DFT results

crystal, space group, system, theory, remark, result
Si-terminated bare CoSi2(111) surface (outermost trilayer Si-Co-Si), -, "surface Co atom (bonded to 7 Si, and to Hf of the adsorbate; 0.6 Å below the adsorbate-free surface's top heavy atom; one of 3 alike) beside reacted HfCl4 (split into Cl3Hf (on Co and Si) and Cl (on Co and Si)), coverage = 0.91/nm2", r2SCAN on r2SCAN+rVV10 geometries, other products may be lower, Bader charge on Co in the ground state -1.08 e; q_Bader(Co) with the core hole (hole charge included) -0.80 e; range of initial-state Co 2p3/2 core-level shifts among like atoms (max − min) 0.10 eV
pristine cobalt (0001) substrate, -, "surface Co atom (bonded to 9 Co, and to Si and Cl of the adsorbate; 0.2 Å above the adsorbate-free surface's top heavy atom) beside reacted Si(nPr)Cl3 (split into C3H7ClSi (on Co) and 2 × Cl (on Co)), coverage = 1.19/nm2", r2SCAN on r2SCAN+rVV10 geometries, other products may be lower, Bader charge on Co in the ground state -0.01 e; q_Bader(Co) with the core hole (hole charge included) -0.09 e; ground-state spin moment on the cobalt atom 1.61 μB; local spin moment of Co in the presence of the core hole 0.36 μB
WSi2, I4/mmm, "Co migration by the vacancy mechanism, on W's site, paired with a vacancy of W", r2SCAN, -, Bader charge on Co at the saddle point -0.38 e; local magnetic moment on Co in the transition state 0.04 μB; defect relaxation volume in the saddle-point configuration 5.1 Å^3; shortest Co-Si interatomic distance at the saddle point 2.33 Å; shortest Co-W interatomic distance at the saddle point 2.89 Å